{"compound": "PtGeS", "space_group": "Pca21", "method": "the study of doping limits (r2SCAN+rVV10, against HSE06's band edges)", "n-type doping limit below the conduction band minimum [eV]": -0.80, "p-type dopability limit above the valence band edge [eV]": -0.44}